RPBE on rescaled r2SCAN geometries predicts that a self-supporting film (orientation (101), thickness 0.75 nm) of Mo₂N (I4₁/amd, no. 141) (12-atomic-layer slab, Mo-terminated on both sides, unrelaxed spacing of 0.94 Å to the subsurface Mo/N layer, T = 300 K, transport along [010]) (remark: not checked against measurements) has a ballistic conductance per width of 5.16 G₀/nm, a ballistic conductance per cross-sectional area of 0.529 ×10¹⁵ S/m², a ratio to the bulk's ballistic conductance per area of 0.573 and a ratio to the bulk's conductivity (at the same constant relaxation time) of 0.403.

DFT-HSE06 gives Br_{Se} in 2H-WSe₂ (P6₃/mmc, no. 194) (remark: not converged with the cell's size; this method missed its lab check on levels) a zero phonon line (hole capture at charge 0) of 1.23 eV, a relaxation energy (hole capture at charge 0) of 0.15 eV, a mean phonon energy (hole capture at charge 0) of 23 meV, a lower bound on the Huang Rhys factor (hole capture at charge 0) of 6.8, a classical barrier to nonradiative capture (hole capture at charge 0) of 1.90 eV and an emission peak if radiative (hole capture at charge 0) of 1.08 eV.

self-consistent HSE06 on r2SCAN+rVV10 geometries gives a shorted capacitor of wurtzite GaN (0001) between N-ended TiN(111) electrodes (8 cation planes thick, rock-salt TiN strained to fit the film, abrupt single-domain model) (remark: not checked against measurements; the electrode is strained by up to 6.6%; an electrode reconstructed; sensitive to the k-mesh; a hybrid is unreliable in the metal) an out-of-plane electric field in the film (negative if it opposes the polarization) of -0.3 MV/cm.

ωB97X-D3(BJ) predicts that the reactant complex of the gas-phase reaction Si(CH3)3(OCH3) + HOSiH2OSiH2OH → Si(CH3)3(OSiH2OSiH2OH) + CH3OH (singlet; second reactant: a molecular model of a pair of neighbouring silanols; surface modeled: silica) has a H-O distance (bond that the reaction forms) of 1.89 Å and a H-O Mayer bond order (bond that the reaction forms) of 0.05.

DFT-PBEsol gives Hf_{Ni} in Ni (remark: the same calculation in RPBE missed its lab check) a relaxation volume of 8.6 Å³, a slope of the formation energy with tensile biaxial strain in the (111) plane of -173 meV/% and a slope of the formation energy with tensile strain under uniaxial stress along [100] of -34 meV/%.

transition-state theory on PBEsol with r2SCAN+rVV10's prefactor predicts that a single Cu adatom at a close-packed step of Mo(110) (remark: the same calculation in r2SCAN+rVV10 missed its lab check on barriers) has a rate per path of hopping along the step's foot (25 °C) of 1.7e+06 s⁻¹, a rate per path of hopping along the step's foot (100 °C) of 3e+07 s⁻¹, a rate per path of hopping along the step's foot (250 °C) of 8e+08 s⁻¹ and a rate per path of hopping along the step's foot (400 °C) of 4.9e+09 s⁻¹.

DFT-HSE06 predicts that interstitial F in a stack of monoclinic HfO2(001) between TaC(001) electrodes (2.3 Å from the electrode's outer plane at interface 1, 7.5×10¹³ per cm²) (remark: one site in one model; not checked against measurements) has a formation energy at the electrode's Fermi level (against F2 molecules) of -4.27 eV.

r2SCAN+rVV10 gives the reaction N-H* + Hf(NEtMe)4 → N-Hf(NEtMe)3* + HNEtMe (first ligand exchange) on Si(100)-(2×1), with one NH2 and one H on each dimer, and every NH2 on the same side of the row (1.18 nm² cell) (remark: crowded by its periodic images) a zero-point correction to the activation barrier (from the adsorbed state) of -0.12 eV and a zero-point correction to the transition-state energy (relative to the separated reactants) of -0.09 eV.